| compound | system | method | H–B bond length at the defect [Å] |
|---|---|---|---|
| zinc-blende BN | N vacancy defect adjacent to a H interstitial, charge +1, nearly C3v symmetry | PBEsol at r²SCAN's lattice | 1.243 |